Simulation summary

PBEsol predicts that trigonal In$_2$GaN$_3$ (P$\bar{3}$m1) (on the lattice of Sc2GaN3) has a CBM effective mass of 0.25 m_e.